DFT results

We ran MACE-MPA-0 (machine-learned potential) on Zr3SiS (Cmcm) and found that its bulk modulus K is 137 GPa.
We ran PBEsol on SrRhSi (P4/nmm) and found that its bulk modulus K is 40 GPa.
We ran PBEsol on ScTiMn4 (F-43m) and found that its bulk modulus K is 204 GPa.
We ran GFN1-xTB (tight binding) on InAl5P6 (C222) and found that its bulk modulus K is 70 GPa.
We ran HSE06 on CdAgZn (P-6m2) and found that its bulk modulus K is 74 GPa.
We ran r²SCAN on InSb-I and found that its bulk modulus K is 43 GPa. In experiments on it, the bulk modulus is 47 GPa (zincblende).
We ran PET-MAD-S 1.6 (machine-learned potential) on BeHg4S3Te2 (R3m) and found that its bulk modulus K is 50 GPa.
When In5GaP5Bi (Pmm2) is calculated with PBEsol, the bulk modulus K is 61 GPa.
When Y3CoZn2 (P4/mmm) is calculated with PET-OMat-S (machine-learned potential), the bulk modulus K is 64 GPa.
When IrRuPt2O8 (Immm) is calculated with SevenNet-l3i5 (machine-learned potential), the bulk modulus K is 242 GPa.
We ran BEEF-vdW on Cs2GeCl5I (I4mm) and found that its bulk modulus K is 10 GPa.
We ran MACE-MPA-0 (machine-learned potential) on PtNiCuAl3 (P3m1) and found that its bulk modulus K is 159 GPa.
We ran PBEsol on Al5P4Sb (I-4m2) and found that its bulk modulus K is 79 GPa.
When BaAgGa3 (I4mm) is calculated with PET-OMAD-S (machine-learned potential), the bulk modulus K is 54 GPa.
When Ag2CuZn (C2/m) is calculated with PET-OMat-S (machine-learned potential), the bulk modulus K is 100 GPa.
We ran PBEsol on BaMgCO3F2 (P63/m) and found that its bulk modulus K is 67 GPa.